Computed values

rev-vdW-DF2 predicts that CH3C(CH)CH3_ads on tungsten (110) has a minimum adsorbate–surface C–W distance of 2.17 Å, a minimum adsorbate–surface H–W distance of 2.02 Å, a C–H bond length in the adsorbate of 1.17 Å and a largest C-C bond length inside the adsorbate of 1.52 Å.